First-principles data

detachment of the CH$_2$CHCHCHCHCH ring from Ru(cyclo[CH$_2$CHCHCHCHCH])(CO)$_3$* on Ru(10-11), with the ring and Ru(CO)$_3$ both remaining adsorbed
functional: r2SCAN+rVV10//rev-vdW-DF2
remark: the same calculation in rev-vdW-DF2 missed its lab check; an adsorbate's ring lies on the surface, and has nearly left its metal; the barrier may be too low, as DFT didn't follow the whole path; the barrier may be far too high, as the path may not begin at the reactant's lowest pose
forward activation barrier from the adsorbed reactant: 0.60 eV

formation of Ir(CO)$_3$* and CH$_2$CHCH$_2$* from Ir(CH$_2$CHCH$_2$)(CO)$_3$* on the (211) facet of Ir already carrying 2.2 CH$_2$CHCH$_2$* per nm², lateral cell area: 1.82 nm²
functional: RPBE//rev-vdW-DF2
remark: it may split as it lands; only an estimate, as no saddle converged
forward activation barrier from the adsorbed reactant: 0.53 eV